{"formula": "OH-terminated amorphous Al₂O₃ (7.2 OH nm⁻²)", "case": "surface Al atom (bonded to 3 O, and to 2 F of the adsorbate; 0.9 Å below the adsorbate-free surface's top heavy atom) beside reacted XeF2 (split into Xe (with no bond to the surface) and 2 × F (on Al)), adsorbed at a surface density of 0.90 × 10¹⁴ per cm²", "xc": "r²SCAN+rVV10", "remark": "one small patch, and a learned potential made the glass; the surface is metastable, as it has a lower form; other products may be lower", "shortest Al-O bond distance [Å]": 1.84, "d_max(Al–O) [Å]": 2.00, "closest Al–F contact distance to the adsorbate [Å]": 1.68, "length of the longest aluminum–fluorine bond to the adsorbed species [Å]": 1.78}